First-principles data

pristine am-InGaZnO<sub>4</sub> surface, C atom (in C4H10In; bonded to 3 H and C; one of 2 alike) of reacted InEt3 (split into C4H10In (on O) and C2H5 (on In)), surface coverage 0.86 nm⁻² by PBEsol ΔSCF on r2SCAN+rVV10 geometries (remark: its lab check passed, but had no case like this; one small patch, and a learned potential made the glass; other products may be lower) => core-level C 1s binding energy (from the vacuum level of the adsorbate-free surface, calibrated to one measured line) 290.53 eV
monoclinic ZrO<sub>2</sub>(-111) hydroxylated to 4.5 bridged OH groups/nm², C atom (bonded to H and 2 C; one of 5 alike) of intact adsorbed aniline, surface coverage 0.75 nm⁻² by HSE06 ΔSCF on r2SCAN+rVV10 geometries (remark: its lab check passed, but had no case like this; a bond of the surface opens) => core-level C 1s binding energy (from the vacuum level of the adsorbate-free surface, calibrated to one measured line) 289.37 eV
amorphous SiO2 with 4.1 Si-CH3 per nm², surface C atom (bonded to 3 H, and to C of the adsorbate; 1.6 Å below the adsorbate-free surface's top heavy atom) beside reacted MeCHO (turned into C3H7O (with CH3 from the slab, on Si)), coverage 0.69 per nm² by r2SCAN ΔSCF on r2SCAN+rVV10 geometries (remark: its lab check passed, but had no case like this; one small patch, and a learned potential made the glass; other products may be lower) => core-level C 1s binding energy (from the vacuum level of the adsorbate-free surface, calibrated to one measured line) 289.32 eV
gaseous 1,3-cyclohexadiene (chd), C atom (bonded to H and 2 C; C-C 1.34 to 1.46 Å; one of 2 alike), single molecule in vacuum by PBEsol ΔSCF on r2SCAN+rVV10 geometries => core-level C 1s binding energy (from the vacuum level, calibrated to one measured line) 290.29 eV, core-level C 1s binding-energy shift (relative to C bonded to 4 H in gaseous CH4) -0.55 eV
(2×2)-O_fcc/Ir(111) at θ_O = 0.25, C atom (in C4H12NSi; bonded to 3 H and N; one of 2 alike) of reacted SiMe3(NMe2) (split into C4H12NSi (on Ir and O) and CH3 (on O)), surface coverage 0.98 nm⁻² by RPBE ΔSCF on r2SCAN+rVV10 geometries (remark: its lab check passed, but had no case like this; other products may be lower) => core-level C 1s binding energy (from the Fermi level, calibrated to one measured line) 285.25 eV
(0001)-oriented β-Si<sub>3</sub>N<sub>4</sub> with surface concentrations of 6.0 × 10¹⁴ NH<sub>2</sub>/cm² and 6.0 × 10¹⁴ NH/cm², C atom (in C8H8O2Ru; bonded to H, 2 C and Ru; C-C 1.42 to 1.43 Å, C-Ru 2.16 Å; one of 2 alike) of the adsorbed product of the step Ru(chd)(CO)3 → Ru(chd)(CO)2* + CO (chd = 1,3-cyclohexadiene), surface coverage 0.67 nm⁻² by HSE06 ΔSCF on r2SCAN+rVV10 geometries (remark: its lab check passed, but had no case like this; the product may have lower forms) => core-level C 1s binding energy (from the vacuum level of the adsorbate-free surface, calibrated to one measured line) 288.99 eV
O-covered Mo(110) (0.50 ML, threefold sites, 2×1), C atom (in C5O5W; bonded to O and W; one of 5 alike) of reacted W(CO)6 (split into C5O5W (on Mo and O) and CO (on Mo)), surface coverage 0.89 nm⁻² by RPBE ΔSCF on r2SCAN+rVV10 geometries (remark: its lab check passed, but had no case like this; other products may be lower) => core-level C 1s binding energy (from the Fermi level, calibrated to one measured line) 285.93 eV
gaseous trimethylaluminium (AlMe3), C atom (bonded to 3 H and Al; one of 3 alike), single molecule in vacuum by r2SCAN ΔSCF on r2SCAN+rVV10 geometries (remark: its lab check passed, but lacked some of these elements) => core-level C 1s binding energy (from the vacuum level, calibrated to one measured line) 289.45 eV, core-level C 1s binding-energy shift (relative to C bonded to 4 H in gaseous CH4) -1.39 eV, initial-state part of the C 1s shift (relative to C bonded to 4 H in gaseous CH4) -0.50 eV, final-state (screening) part of the C 1s shift (relative to C bonded to 4 H in gaseous CH4) -0.89 eV
bare CoSi2(111), ending in a Si-Co-Si trilayer, C atom (in C2H5Al; bonded to 2 H, C and Al) of reacted AlEt3 (split into C2H5Al (on Co and Si) and 2 × C2H5 (on Si)), coverage 0.91 per nm² by PBEsol ΔSCF on r2SCAN+rVV10 geometries (remark: its lab check passed, but had no case like this; other products may be lower) => core-level C 1s binding energy (from the Fermi level, calibrated to one measured line) 283.36 eV
pristine NiAl(110), C atom (bonded to H, O and 2 C) of intact adsorbed iPrOH, surface coverage 1.08 nm⁻² by PBEsol ΔSCF on r2SCAN+rVV10 geometries (remark: its lab check passed, but had no case like this; the hole is probably overscreened in this small cell) => core-level C 1s binding energy (from the Fermi level, calibrated to one measured line) 286.87 eV
bare h-La<sub>2</sub>O<sub>3</sub>(0001), C atom (in C3H9Si; bonded to 3 H and Si, and to La of the surface) of the adsorbed product of the step SiMe3(NMe2) → SiMe3* + NMe2*, surface coverage 0.83 nm⁻² by PBEsol ΔSCF on r2SCAN+rVV10 geometries (remark: its lab check passed, but had no case like this; the product may have lower forms; a little less sure, as it converged slowly) => core-level C 1s binding energy (from the vacuum level of the adsorbate-free surface, calibrated to one measured line) 288.87 eV
clean (010) face of orthorhombic NiSi (Pnma, shortest axis b), C atom (bonded to 3 H and Zn) of intact adsorbed ZnMe2, surface coverage 0.89 nm⁻² by RPBE ΔSCF on r2SCAN+rVV10 geometries (remark: its lab check passed, but had no case like this; the thin slab distorts; the surface is metastable, as it has a lower form; at best metastable, as a reacted form is lower) => core-level C 1s binding energy (from the Fermi level, calibrated to one measured line) 282.81 eV